Simulation summary

RPBE on rescaled rev-vdW-DF2 geometries run on Br substituting for one Ru atom at a depth of 4.2 Å in Al/Ru-terminated RuAl(110) (remark: the same calculation in rev-vdW-DF2 missed its lab check on pure metals) finished: reaction energy for substituting Br for Ru, consuming HBr(g) and yielding ½ H2(g) and Ru(s) = 4.04 eV
ωB97M-V/SMD//B3LYP-D4 with 12 explicit outer waters run on aqueous [Ti(C6H6O7)(OH)(H2O)2]⁺, octahedral, singlet, ligand bound by 1 alcohol O and 2 carboxyl O, protonated at carboxyl O ×2; ligand, in any protonation state: citrate finished: Σq_IAO(outer H2O) = 0.55 e
PBEsol ΔSCF on r²SCAN+rVV10 geometries run on (100) surface of Si0.5Ge0.5 with each dimer capped by OH at silicon and H at germanium, the groups alternating sides along the row, I atom (in H2ISi; bonded to Si; accepting an H bond from O) of reacted SiH2I2 (split into H2ISi (on Ge) and I (on Si)), θ = 0.82 nm⁻² (remark: its lab check passed, but had no case like this; one random arrangement of the alloy; other products may be lower) finished: I 3d5/2 binding energy (referenced to the vacuum level of the adsorbate-free surface, calibrated to one measured line) = 624.71 eV
HSE06 run on h-BN [P63/mmc], N on B's site next to a vacancy of B, at the measured lattice, charge +1, spin 1, about C2v symmetry, nucleus: B with 3 N at 1.43 to 1.46 Å, 2.37 Å from the atom with the most spin, mean of 2 alike (remark: in a test radical the isotropic part was over 25% off the all-electron value) finished: principal ¹¹B hyperfine coupling constant of smallest magnitude = -0.81 MHz, principal ¹¹B hyperfine coupling constant with the second-largest absolute value = 1.47 MHz, ¹¹B hyperfine tensor eigenvalue of largest magnitude = -2.72 MHz, core contribution to A_iso(¹¹B) = -2.07 MHz
RPBE on r²SCAN geometries run on IrO2 [P42/mnm], interstitial Pd (remark: not checked against measurements) finished: dissolution energy of Pd, referenced to bulk Pd = 5.26 eV
r²SCAN-D4//ωB97X-D3(BJ) run on gas-phase reaction Hf(CH3O)(MeCp)2(CH3) + Si(NH2)4 → Hf(CH3O)(MeCp)(CH3)(NH2) + Si(NH2)3(cyclo[C(CH3)CHCHCHCH]), second reactant: a molecular model of an amino group; surface modeled: silicon nitride (remark: not checked against measurements) finished: H(products) − H(reactants) at 298 K = 129.8 kJ mol⁻¹
HISS run on α-quartz SiO2 [P3221], B on Si's site next to interstitial Cu, net spin 0 μB at charge 0 and 1 μB at charge -1 (remark: one charge is never the lowest (negative U); this method missed its lab check) finished: acceptor ionization energy (0/-) = 8.12 eV, (0/-) acceptor level below the conduction band = 0.85 eV
RPBE on r²SCAN geometries run on IrSi [Pnma], Re on Si's site (remark: not checked against measurements) finished: dissolution energy of Re with elemental bulk Re and Si as reference states = 2.91 eV
LAK on r²SCAN geometries run on amorphous In-Ga-Zn oxide (In:Ga:Zn = 3:1:1), O atom (bonded to 1 In and 2 Zn; to 2 In and 2 Zn without the defect; 2.84 Å from the defect) at an O vacancy with one H 3.9 Å away (charge +1; as H on metal; the missing O was bonded to 1 In and 3 Zn; the metals nearest to the vacant site are Zn at 2.0 Å, Zn at 2.1 Å, Zn at 2.4 Å, In at 2.5 Å and In at 3.0 Å) (remark: such values missed their lab check; a learned potential made the glass; the sign means little, as η is near 1) finished: ¹⁷O C_Q = -2.62 MHz
r²SCAN on HSE06 geometries run on α-aluminium oxide, pair made of a Zr substitutional on Al and a Ca substitutional on Al, charge -1, spin 1/2, about C3 symmetry, nucleus: O with 4 Al at 1.83 to 1.99 Å, 4.36 Å from the atom with the most spin, mean of 3 alike (remark: in a test radical the isotropic part was over 25% off the all-electron value) finished: isotropic part of the ¹⁷O hyperfine tensor = -1.16 MHz, ¹⁷O dipolar hyperfine coupling T (A∥ = a_iso + 2T) = -0.22 MHz
RPBE//rev-vdW-DF2 run on the reaction Si3H8* → SiH3SiH2* + SiH3* on Ni-terminated δ-Ni2Si(100) (axes b < a < c) precovered with 5.7 CO per nm², 1.05 nm² cell (remark: the barrier may be too high, as the path starts above the reactants' lowest state) finished: transition-state energy referenced to the vapor-phase reactant = 1.17 eV
r²SCAN on HSE06 geometries run on hafnium zirconate [Pc, #7], pair made of a W substitutional on Hf and an Al substitutional on Zr, polar orthorhombic phase, Hf and Zr in alternate (001) planes, charge 0, spin 1/2, about C1 symmetry, nucleus: Hf with 7 O at 2.06 to 2.30 Å, 3.44 Å from the atom with the most spin (remark: hardly checked against measurements for such a metal; the isotropic part lacks core polarization) finished: isotropic hyperfine coupling constant of ¹⁷⁷Hf = 16.1 MHz, ¹⁷⁷Hf anisotropic hyperfine parameter b (A∥ = a + 2b) = 0.84 MHz